Simulation summary

Experiment gives FeSb2 (Pnnm) a formation enthalpy of -15.1 kJ/mol (298 K). FeSb<sub>2</sub> [Pnnm, no. 58] (initial space group Pnn2) was studied in rVV10, where its enthalpy of formation equals 0.06 eV/atom.
Within PBE+U, CsNa3V2F12 [P-4m2] is found to have an enthalpy of formation of -3.04 eV/atom.
Within PBE+U, Cs<sub>4</sub>Rb<sub>2</sub>Mn<sub>2</sub>O<sub>5</sub> [C2/m, no. 12] is found to have an enthalpy of formation of -1.48 eV/atom.
AuAlSn<sub>2</sub> [P-3m1, no. 164] was studied in DFT (PBEsol), where its enthalpy of formation equals -0.12 eV/atom.
Within DFT (PBE), W<sub>6</sub>Cr<sub>6</sub>B [Fd-3m, no. 227] is found to have an enthalpy of formation of 0.03 eV/atom.
Au2S3I [R-3m] was studied in DFT (PBEsol), where its enthalpy of formation equals 0.03 eV/atom.
In<sub>3</sub>GaP<sub>4</sub> [Cmmm, no. 65] was studied in DFT (PBE) (remark: doubtful: it includes the strain energy of another functional's geometry), where its enthalpy of formation equals 0.03 eV/atom.
Within DFT (PBE), PtCu [I4<sub>1</sub>/amd, no. 141] is found to have an enthalpy of formation of -0.10 eV/atom.
YNbO<sub>4</sub> [Cmmm, no. 65] was studied in MACE-MPA-0 (machine-learned potential), where its enthalpy of formation equals -3.14 eV/atom.
Sr<sub>2</sub>ZrTiO<sub>6</sub> [I4/m, no. 87] was studied in DFT (PBEsol), where its enthalpy of formation equals -3.34 eV/atom.
WTaSi<sub>4</sub> [Cmme, no. 67] was studied in r2SCAN meta-GGA, where its enthalpy of formation equals -0.34 eV/atom.
Within r2SCAN meta-GGA, Fe<sub>3</sub>SeO<sub>6</sub> [R3, no. 146] is found to have an enthalpy of formation of -1.19 eV/atom.
Within DFT (PBEsol), TaVCSi [R3m, no. 160] (remark: doubtful: it includes the strain energy of another functional's geometry) is found to have an enthalpy of formation of -0.48 eV/atom.
Within DFT (PBEsol), Y<sub>3</sub>CCl<sub>5</sub> [P-62m, no. 189] is found to have an enthalpy of formation of -1.21 eV/atom.
Within r²SCAN+rVV10, Ga<sub>4</sub>AlP<sub>2</sub>As<sub>3</sub> [R3m, no. 160] (remark: doubtful: it includes the strain energy of another functional's geometry) is found to have an enthalpy of formation of -0.49 eV/atom.
Within PET-MAD-S 1.6 (machine-learned potential), a 2D form of CdGeCl<sub>6</sub> is found to have an enthalpy of formation of -1.08 eV/atom.